Calculated properties

[r2SCAN] Ag2ZnGeTe4(101) surface (I-4): surface energy γ = 0.29 J/m^2
[r2SCAN] Nb3WMo6 (P21/m), (011) surface: surface energy γ = 3.30 J/m^2